Simulation summary

Formula	System	Theory	Remark	Infrared intensity (per cell, field normal to the surface) [km/mol]
Si(001)-(2×1):H surface (termination intact outside the sites involved)	band of the symmetric As-H stretch of AsH2 bonded to Ge (one mode per cell) at the reacting site after the step AsH3(g) → AsH2* + H* (at the two atoms of one dimer (bare Ge and bare Ge)), cell area 2.4 nm²	r2SCAN+rVV10	not checked against measurements; this method's intensities are noisy on Si and Ge, and weak ones by twofold or more; the product may have lower forms	0.1
α-cristobalite SiO2(101) with 4.9 single silanols per nm²	band of the bend of CH bonded to two C and Hf (the 4th highest in wavenumber of 5 such; 6 modes per cell) at the reacting site after the step O-H* + Hf(MeCp)2Me(OMe) → O-Hf(MeCp)2(OMe)* + CH4, 1.6 nm² cell	r2SCAN+rVV10	not checked against measurements; the product may have lower forms	35